Compound & System & Functional & IAO charge on Sn [e] & Intrinsic atomic orbital charge on the 1-hydroxyethane-1,1-diphosphonate ligand [e] & net IAO charge on the coordinated water molecule [e] & IAO charge on the hydroxide ligand [e] & Most positive IAO partial charge among the hydrogen atoms [e] \\
\hline
[Sn(C$_2$H$_6$O$_7$P$_2$)(OH)(H$_2$O)]⁻ dissolved in water & distorted seesaw, singlet, ligand bound by 2 phosphoryl O, protonated at alcohol O and phosphoryl O ×2; ligand, in any protonation state: 1-hydroxyethane-1,1-diphosphonate & ωB97M-V/SMD//B3LYP-D4 with no outer waters & 1.10 & -1.71 & 0.08 & -0.47 & 0.420 \\